Calculated properties

O3-lithium nickel oxide, under biaxial strain of +1.6% in the (0001) plane, other dimensions fixed | PET-OMat-S (machine-learned potential) | energy relative to the unstrained cell 4.215 meV/atom | mean in-plane stress, positive in tension 4.657 GPa
GeSi2N4 in Imma, +3.38% shear strain between [010] and [001] | HSE06@PBE | calculated band gap 3.05 eV
TiTaHfAl9 in Fmm2 | revTPSS | density of states within about 0.4 eV of the Fermi level 0.310 states/eV per atom
InS in P63/mmc | DFT-LDA | calculated band gap 0.62 eV [observed: InS (orthorhombic, Pnnm): band gap = 2.07 eV (4.2 K)]